Computed values

Cu2ZnSnS4 (Pmn21), Bi substituting for S (site 3 of 3), 1 in 16 by DFT-r2SCAN -> net spin magnetization integrated over the cell 1 Bohr magnetons, largest local spin magnetic moment μ_spin 0.198 Bohr magnetons
In3GaAl3P7 (R3m, no. 160), Mg(In) defect (site 1 of 3), site fraction 1/9 by DFT-HSE06 -> energy of substitution 0.43 eV
SrMg4AgZn2 (R-3m, no. 166) by DFT (LDA) -> density of electronic states g(E) within roughly 0.4 eV on either side of the Fermi level 0.432 states/eV per atom
CrVO4-type aluminium orthophosphate, V(Al)^{×} defect, 48-site supercell by B3LYP (remark: doubtful: the moment doesn't fit the electron count, so bands are partly filled on this k-mesh) -> theoretical largest gap near E_F 5.447 eV, theoretical ε(lowest unoccupied) − ε(highest occupied) 0.000 eV, net spin magnetization integrated over the cell 1.5 Bohr magnetons, largest local spin magnetic moment μ_spin 0.599 Bohr magnetons [experimental value: undoped AlPO4 (phase not stated): optical gap = 8.1 eV]
TaNb2W8 (C2/m) by r²SCAN+SOC -> cell volume per atom 16.4 Å³/atom
selenious anhydride (P41212, no. 92) by DFT-PBEsol -> ρ 4.361 g cm⁻³, avg. NN distance r_NN 1.697 angstrom, unit-cell parameter a 4.921 angstrom, lattice parameter c 6.977 angstrom, mean separation ⟨d⟩ between selenium and its 4 closest neighbors 1.915 angstrom [experimental value: SeO2 (selenolite, P42/mbc): density = 4.162 g/cm³]
CaHgGe (P4/nmm, no. 129) by LAK -> theoretical bandgap energy 0.00 eV
RhCo2Pt (I-4m2, no. 119), (100) face, 5.5 Å thick layer by DFT-r2SCAN -> magnetic moment per atom 1.43 Bohr magnetons per atom
InSb2Te4 (R-3m, no. 166), atomically thin sheet, 1L nanosheet by DFT (LDA) (remark: doubtful) -> energy of cleavage 0.47 J/m^2
Zr5FeZn4 (P4/mmm, no. 123) by DFT-PBEsol -> frequency of the lowest Γ-point optical mode (negative values denote imaginary frequencies) 40.43 cm^-1
Ti5Pt5Ge2Si3 (Imm2), Hf substituting for Ti (site 1 of 3), 10% Hf by DD-RSH-CAM+SOC -> theoretical largest gap near E_F 1.407 eV, theoretical ε(lowest unoccupied) − ε(highest occupied) 1.407 eV
MgCu2O3 (Pmmn, no. 59), Al(Mg) defect, site fraction 1/8 by DFT (LDA) -> density of electronic states g(E) within roughly 0.4 eV on either side of the Fermi level 0.409 states/eV per atom
Cu3SbSe4 (P-43m, no. 215), P(Se) defect, site fraction 1/16 by DFT-r2SCAN -> energy of substitution 0.67 eV
CdHgZn3Te5 (R3m, no. 160) by r²SCAN+D4 -> enthalpy of formation -0.45 eV atom⁻¹
FeCo2Al3 (P4/mmm), (110) surface, 4.0 Å film by DFT-PBEsol -> density of electronic states g(E) within roughly 0.2 eV on either side of the Fermi level 1.027 states/eV per atom, degree of spin polarisation around E_F -33.68 %, largest local spin magnetic moment μ_spin 2.154 Bohr magnetons
WVS2Te2 (P-6m2, no. 187), In(V) defect, site fraction 1/4 by rev-vdW-DF2 -> density of electronic states g(E) within roughly 0.4 eV on either side of the Fermi level 0.617 states/eV per atom, degree of spin polarisation around E_F 13.58 %, net spin magnetization integrated over the cell 3.177 Bohr magnetons, largest local spin magnetic moment μ_spin 1.060 Bohr magnetons
MgSb4Te7 (P-3m1, no. 164), V(Mg)^{×} defect, pure-element reservoirs, 48-atom supercell by r²SCAN+D3(BJ) -> formation enthalpy 2.35 eV
YPSe4 (P-1, no. 2) by r²SCAN+D3(BJ) -> cell volume per atom 26.9 Å³/atom
MgHfTiO5 (Cmc21, no. 36) by HSE06+BSE -> lowest direct exciton binding energy 1.069 eV, lowest dipole-allowed exciton energy 3.957 eV, lowest photon energy hν with α ≥ 10 μm⁻¹ 4.169 eV, spectral reflectance at 589 nm 12.93 %, RI at 589 nm 2.123
Mg4Rh5Ge (P4/mmm, no. 123) by r²SCAN+D3(BJ)-ATM+SOC (remark: doubtful: it includes the strain energy of another functional's geometry) -> enthalpy of formation -0.53 eV atom⁻¹
AgIn2Sn2 (I4mm, no. 107), V(In)^{×} defect (next to 4 Ag, 4 In and 4 Sn), pure-element reservoirs, 25-atom supercell by PET-OMat-S (machine-learned potential) -> formation enthalpy 0.26 eV
NiIn2 (Fddd) by r²SCAN+rVV10 -> density of electronic states g(E) within roughly 0.4 eV on either side of the Fermi level 0.419 states/eV per atom
Pd3PtTe6 (Cm, no. 8) by DFT-PBEsol -> ρ 9.191 g cm⁻³, avg. NN distance r_NN 2.656 angstrom, mean separation ⟨d⟩ between platinum and its 6 closest neighbors 2.655 angstrom, mean separation ⟨d⟩ between palladium and its 6 closest neighbors 2.678 angstrom
Ni3Ti-type TiPd3 by r²SCAN+SOC -> density of electronic states g(E) within roughly 0.4 eV on either side of the Fermi level 0.452 states/eV per atom
Ti3Ge (Pm-3n, no. 223), V(Ti)^{×} defect, supercell size: 32 atoms, chemical potential limit: Ge-rich by r²SCAN+SOC -> formation enthalpy 0.78 eV
Np2Ni2In (P4/mbm, no. 127) by vdW-DF2 (remark: not the ground state) -> magnetic moment per atom 1.41 Bohr magnetons per atom
CsLiCu2Br4 (I222) by DFT-PBEsol -> Debye temperature from elastic wave velocities 108.6 K
Al4Si4TeSe3 (Pm) by r²SCAN+rVV10 -> enthalpy of formation -0.50 eV atom⁻¹
LiZn2GaO4 (I-42m, no. 121), V(Zn)^{×} defect, 32-site supercell by DFT-PBEsol -> net spin magnetization integrated over the cell 1.931 Bohr magnetons, largest local spin magnetic moment μ_spin 0.356 Bohr magnetons
Y2FeIrGa4 (Amm2, no. 38) by DFT-r2SCAN (remark: not the ground state) -> density of electronic states g(E) within roughly 0.4 eV on either side of the Fermi level 0.515 states/eV per atom, degree of spin polarisation around E_F -23.03 %, largest local spin magnetic moment μ_spin 2.678 Bohr magnetons
As4SO3 (P1, no. 1) by rVV10 -> bulk modulus K 26 GPa
Ba2FeO2F2 (I4/mmm, no. 139) by DFT-HSE06 -> largest local spin magnetic moment μ_spin 3.648 Bohr magnetons